Calculated properties

LAK on r2SCAN geometries predicts that In₂O₃ (Ia-3) doped with bromine to 4.8×10²⁰ cm⁻³ (1.04% of the oxygen sites) (periodically doped with neutral impurities, r2SCAN cell parameters from before doping, excluding SOC) (remark: the same calculation in HSE06 missed its lab check) has an EF − E_VBM of 2.741 eV, a shift of the absorption edge to higher energy of 0.832 eV, a m*_opt (electrons) of 0.336 mₑ and an unscreened plasma energy ħω_p of 1.40 eV.